| formula | theory | remark | result |
|---|---|---|---|
| single Na atom on freestanding 1H-TaS₂ monolayer with one S vacancy in the top S layer | rev-vdW-DF2 | not checked against measurements | crossing barrier from the upper face to the lower face, with the landed adatom as initial state 4.64 eV; penetration barrier from below, relative to the landing site 4.74 eV |
| K adatom on free-standing graphene with a F-passivated six-atom pore (one ring missing), one F on each of the 6 rim atoms | r2SCAN+rVV10 | not checked against measurements | through-sheet diffusion barrier from where the atom lands 2.00 eV |
| one Cs atom on free-standing monolayer 1H-WSe2 with one Se vacancy in the upper face | HSE06+rVV10 on r2SCAN+rVV10 geometries | not checked against measurements | crossing barrier from the upper face to the lower face, with the landed adatom as initial state 10.17 eV; penetration barrier from below, relative to the landing site 9.62 eV |
| one K atom on suspended single-layer 1H-WS₂ with two vertically aligned S vacancies, one per face | r2SCAN+rVV10 | not checked against measurements | through-sheet diffusion barrier from where the atom lands 9.23 eV |
| single Al atom on freestanding monolayer 1H-MoS₂ with one Mo and three adjacent S atoms removed from the upper face | RPBE on r2SCAN+rVV10 geometries | not checked against measurements; the top is a crossing of two electronic states; leaving the opening costs more | crossing barrier from the upper face to the lower face, with the landed adatom as initial state 0.48 eV |
| single Pt atom on freestanding 1T-SnS₂ monolayer with two S vacancies at nearest sites on opposite faces | HSE06+rVV10 on r2SCAN+rVV10 geometries | not checked against measurements | through-sheet diffusion barrier from where the atom lands 2.12 eV |
| W adatom on free-standing h-BN monolayer containing a four-atom nanopore (one N and its three nearest neighbours) with one H attached to each of its 6 rim atoms | HSE06+rVV10 on r2SCAN+rVV10 geometries | not checked against measurements; assumes that the spin changes freely | through-sheet diffusion barrier from where the atom lands 1.31 eV |
| Co adatom on freestanding h-BN monolayer with a B vacancy, biaxially stretched by 2% | rev-vdW-DF2 on r2SCAN+rVV10 geometries | not checked against measurements; leaving the opening costs more | through-sheet diffusion barrier from where the atom lands 0.55 eV |
| lone Au atom on a substrate-free pristine 1H-MoS₂ single layer | rev-vdW-DF2 on r2SCAN+rVV10 geometries | not checked against measurements | through-sheet diffusion barrier from where the atom lands 6.19 eV |
| lone Cs atom on a substrate-free pristine 1H-MoS₂ single layer | rev-vdW-DF2 on r2SCAN+rVV10 geometries | not checked against measurements | through-sheet diffusion barrier from where the atom lands 13.40 eV |
| one Pd atom on free-standing monolayer 1H-MoS2 with a vacancy of one Mo and three of its S neighbours (cut from the upper face) | rev-vdW-DF2 on r2SCAN+rVV10 geometries | not checked against measurements; assumes that the spin changes freely; leaving the opening costs more | crossing barrier from the upper face to the lower face, with the landed adatom as initial state 0.65 eV; penetration barrier from below, relative to the landing site 0.06 eV |
| one Al atom on free-standing monolayer 1H-WS2 with one S vacancy in the upper face | r2SCAN+rVV10 | not checked against measurements; assumes that the spin changes freely | crossing barrier from the upper face to the lower face, with the landed adatom as initial state 4.89 eV; penetration barrier from below, relative to the landing site 4.19 eV |